First-principles data

According to hybrid DFT (HSE06), a neutral Si interstitial (Si<sub>i</sub>) in Au<sub>5</sub>SiSb [P4/mmm] (supercell size: 28 atoms) has a D(E) averaged from about 0.4 eV below to about 0.4 eV above E<sub>F</sub> of 0.240 states/eV per atom.
According to DFT (r2SCAN), the (0001) surface of RuPt<sub>2</sub>Al<sub>4</sub> [R-3m] (13.7 Å slab) has an E<sub>vac</sub> − E<sub>F</sub> of 4.8 eV.
At the PET-MAD-S 1.6 (machine-learned potential) level, CsKAs<sub>3</sub> [Fmmm] shows an E<sub>f</sub> of -0.6 eV/atom.
According to DFT (r2SCAN), the (100) surface of KCeSe<sub>4</sub> [P4/nbm] (6.3 Å slab) has a max. atomic spin moment m<sub>s</sub> of 0.923 μ_B.
According to DFT-PBEsol, As replacing Ge (As<sub>Ge</sub>) (next to 6 Os and 3 Sc) in ScOsGe [P-62m] (1 out of 9) has a substitution energy of 0.1 eV.
At the hybrid DFT (HSE06) level, Mo replacing Rh (Mo<sub>Rh</sub>) in NbRh [P4/mmm] (1 out of 16) shows a D(E) averaged from about 0.4 eV below to about 0.4 eV above E<sub>F</sub> of 0.655 states/eV per atom.
At the hybrid DFT (HSE06) level, In replacing Cu (In<sub>Cu</sub>) in chalcopyrite CuBSe<sub>2</sub> (1 out of 10) shows a calculated largest energy gap near the Fermi level of 1.254 eV and a calculated electronic gap between occupied and empty levels of 0.840 eV.
According to rVV10, PtTeS<sub>4</sub> [P-1] has a calculated energy gap of 0.0 eV.
At the mBJ level, In replacing Ga (In<sub>Ga</sub>) (site 2 of 2) in β-gallium sesquiselenide (1 out of 12) shows a calculated largest energy gap near the Fermi level of 2.030 eV and a calculated electronic gap between occupied and empty levels of 2.030 eV. Experiment gives undoped Ga2Se3 (β, Cc) a band gap of 2.04 eV (77 K, indirect, electroabsorption).
At the DFT (r2SCAN) level, Ga substituting for Mn in CaMnF6 [Fm-3m] (1 in 4) (remark: doubtful: two programs disagree under PBEsol) shows a substitution energy of 2.9 eV.
At the DFT (r2SCAN) level, a neutral Mg vacancy in MgPt6Bi [P4/mmm] (32-atom cell) shows a mean radial displacement of the defect's first coordination shell (positive outward) of -0.057 Å and a largest displacement of a host atom of 0.083 Å.
According to rVV10, a neutral missing S atom (Va<sub>S</sub>) (site 6 of 7) in W<sub>3</sub>VS<sub>7</sub>Se [P3m1] (36-atom supercell, elemental reference states) has an E<sub>form</sub> of 3.2 eV.
At the BLYP level, SrPbSe<sub>2</sub> [P4/mmm] shows an effective mass of electrons of 0.16 mₑ.
At the DFT-PBEsol level, MnFe2PtNi2 [P4mm] (remark: not the ground state) shows a bulk modulus K of 189 GPa.
At the DD-r²SCANH level, Cl substituting for F in HfVF6 [Fm-3m] (16.7% Cl) shows a calculated largest energy gap near the Fermi level of 6.897 eV, a calculated electronic gap between occupied and empty levels of 6.897 eV, a total spin magnetic moment of the cell of 3 μ_B and a max. atomic spin moment m<sub>s</sub> of 2.487 μ_B.
According to DFT (r2SCAN), Pb replacing Pt (Pb<sub>Pt</sub>) (next to 3 Al and 5 Ru) in Ru<sub>3</sub>Pt<sub>4</sub>NiAl<sub>4</sub> [Cm] (1 out of 12) has a D(E) averaged from about 0.4 eV below to about 0.4 eV above E<sub>F</sub> of 0.670 states/eV per atom.